Computed values

| Crystal | Symmetry | Theory | Result |
|---|---|---|---|
| CoGe2Pt | Pmn2_1 | MACE-MPA-0 (machine-learned potential) | shear modulus (Hill average) 60.15 GPa; Young's modulus (Hill average) 158.6 GPa; Poisson's ratio (Hill average) 0.318; longitudinal speed of sound in a polycrystal 4.519 km/s; transverse speed of sound in a polycrystal 2.335 km/s; elastic Debye temperature 315.4 K |
| LaNbO8Si2 | I-4m2 | DFT-PBEsol | shear modulus (Hill average) 67.74 GPa; Young's modulus (Hill average) 181.2 GPa; elastic constant C11 337.3 GPa; elastic constant C12 52.35 GPa; elastic constant C13 123.7 GPa; elastic constant C33 434.1 GPa |
| C6GePbSi6Sn2 | Pm | PET-OMAD-S (machine-learned potential) | shear modulus (Hill average) 46.65 GPa; Young's modulus (Hill average) 120.7 GPa; highest zone-centre vibration of the computed cell 867.0 cm⁻¹; Poisson's ratio (Hill average) 0.294; longitudinal speed of sound in a polycrystal 5.493 km/s; transverse speed of sound in a polycrystal 2.969 km/s |
| Al2B3As4P | Cm | PET-MAD-S 1.6+D3(BJ) (machine-learned potential) | shear modulus (Hill average) 74.27 GPa; Young's modulus (Hill average) 179.2 GPa; highest zone-centre vibration of the computed cell 663.2 cm⁻¹; energy of mixing from Al2B3P5 and Al2B3As5 in the Cm structure 16.04 meV/atom; Poisson's ratio (Hill average) 0.206; Vickers hardness (empirical estimate) 11.21 GPa |
| InGa2Al2As5 | R3m | PET-OMat-S (machine-learned potential) | shear modulus (Hill average) 34.73 GPa; Young's modulus (Hill average) 87.20 GPa; elastic constant C11 110.9 GPa; elastic constant C12 36.26 GPa; elastic constant C13 29.51 GPa; elastic constant C33 121.9 GPa |
| GeSb2Se4 | R3m | DFT (LDA) | shear modulus (Hill average) 32.06 GPa; Young's modulus (Hill average) 78.98 GPa; elastic constant C11 105.4 GPa; elastic constant C12 28.72 GPa; elastic constant C13 31.11 GPa |
| Al3Ga2PSb4 | R3m | PET-OMat-S (machine-learned potential) | shear modulus (Hill average) 30.28 GPa; Young's modulus (Hill average) 75.99 GPa; elastic constant C11 95.74 GPa; elastic constant C12 31.33 GPa; elastic constant C13 26.14 GPa; elastic constant C33 105.9 GPa |
| B6GaInSb8 | Amm2 | PET-OMat-S (machine-learned potential) | shear modulus (Hill average) 46.56 GPa; Young's modulus (Hill average) 115.8 GPa; highest zone-centre vibration of the computed cell 571.5 cm⁻¹; energy of mixing from InB3Sb4 and GaB3Sb4 in the Pmm2 structure 7.066 meV/atom; Poisson's ratio (Hill average) 0.243; Vickers hardness (empirical estimate) 7.030 GPa |